Calculated properties

1. NdFeNi3B [P6/mmm], double counting: fixed, kelvin: 600: PBEsol+DMFT at 600 K with a fixed double counting (remark: 4f levels left out) magnetic-ion contribution to the states at the poorer edge of the DMFT gap (0 if there is no gap or a wide band sets it) 0.0 %
2. chromium rhenium boride (Cr<sub>5</sub>ReB<sub>3</sub>) [Ima2, No. 46]: DFT (r2SCAN) theoretical density 9.08 g/cm^3, DOS at E<sub>F</sub> 0.718 per eV per atom
3. YSb<sub>2</sub>O<sub>4</sub>Cl [P2<sub>1</sub>/c, No. 14]: DFT (PBE) net magnetic moment μ 0.00 μB per atom
4. TlBiF6 [R-3]: DFT (r2SCAN) theoretical density 6.61 g/cm^3, ΔE vs. competing phases 226 meV per atom, cohesive energy E<sub>c</sub> 3.30 eV per atom
5. dolomite-type SrSn(BO<sub>3</sub>)<sub>2</sub>: PET-OMAD temperature derivative of pressure at constant volume and 300 K from a machine-learned interatomic potential 0.14 MPa/K
6. Sr<sub>2</sub>BiO<sub>2</sub>(AsO<sub>4</sub>) [Cmc2<sub>1</sub>, No. 36]: DFT (PBE) formation energy from the elements -2.10 eV per atom
7. Zn2Mn3O8 [C2/m]: r2SCAN+U (remark: the magnetic order is undecided) maximum local moment m<sub>max</sub> 2.64 μ_B, saturation magnetic polarisation J<sub>s</sub> 0.79 T, FM stabilisation energy against the most favourable competing order 0.0 meV per magnetic atom
8. rubidium bismuth selenide (RbBiSe<sub>2</sub>) [R-3m, No. 166]: hybrid DFT (HSE06) calculated minimum direct band gap 2.11 eV